First-principles data

Crystal, Case, Functional, Remark, Initial-state In 1s core-level shift (CLS) from the mean In binding energy in the defect-free film [eV], Initial-state ΔBE(In 1s) vs. the same atom without the defect [eV]
amorphous In-Zn mixed oxide with a molar In-to-Zn ratio of 1:2, "In atom (bonded to 6 O; 3.36 Å from the defect) at an O vacancy holding one H (charge +1; as H on metal; the missing O was bonded to 2 In and 2 Zn; nearest metals Zn at 1.9 Å, In at 2.3 Å, Zn at 2.6 Å, In at 2.7 Å and Zn at 3.1 Å)", r2SCAN, "not checked against measurements; a learned potential made the glass; without the cell's charged background, about 0.2 eV higher per unit of positive charge; with the core hole its sign may differ", -0.20, 0.06
amorphous In-Zn mixed oxide with a molar In-to-Zn ratio of 2:1, "In atom (bonded to 5 O; 3.70 Å from the defect) at an O vacancy (charge +2; the missing O was bonded to 3 In and 1 Zn; nearest metals In at 2.3 Å, In at 2.3 Å, In at 2.6 Å, Zn at 2.7 Å and In at 3.3 Å)", r2SCAN, "not checked against measurements; a learned potential made the glass; includes a lasting rearrangement of the glass; without the cell's charged background, about 0.2 eV higher per unit of positive charge; with the core hole its sign may differ", -0.12, 0.03